Calculated properties

We ran r²SCAN on orthorhombic Al6Mn and found that its net moment is 0.00 μB per atom.
When Pt4CsO8 (space group R-3m, #166) is calculated with r²SCAN, the net moment is 0.08 μB per atom.
When Na2PaCl6 (space group P42/mnm) is calculated with r2SCAN+rVV10, the net moment is 0.11 μB per atom.
When Re2CoCsO8 (space group C2/m, #12) is calculated with r2SCAN+U, the net moment is 0.17 μB per atom.
We ran r²SCAN on GdCaLiS3 (space group C2/m, #12) and found that its net moment is 0.00 μB per atom.
We ran r2SCAN+U on Np3CdTl2O12 (space group C2/m, #12) and found that its net moment is 0.06 μB per atom.
When Ga3Co6Fe (space group P21/m, #11) is calculated with r²SCAN, the net moment is 1.12 μB per atom.
When MoK2Br5Cl (space group C2, #5) is calculated with r2SCAN+U+rVV10, the net moment is 0.00 μB per atom.
We ran r²SCAN on GaAg3La4 (space group P4/mmm, #123) and found that its net moment is 0.04 μB per atom.
We ran r²SCAN on TaYbRa2O6 (space group Fm-3m, #225) and found that its net moment is 0.10 μB per atom.
When Fe3InSn5 (space group P6/mmm) is calculated with r²SCAN, the net moment is 0.83 μB per atom.
We ran r2SCAN+rVV10 on C8H14N4NiO8 (space group C2/c) and found that its net moment is 0.06 μB per atom.
When PdAuO2 (space group P63/mmc) is calculated with r²SCAN, the net moment is 0.00 μB per atom.
When Ba3ScAl2O8 (space group C2/m) is calculated with r²SCAN, the net moment is 0.07 μB per atom.
When Zn4Ba3Si2 (space group C2/m, #12) is calculated with r²SCAN, the net moment is 0.07 μB per atom.
When YEuCl4 (space group C2/c, #15) is calculated with r2SCAN+rVV10, the net moment is 1.17 μB per atom.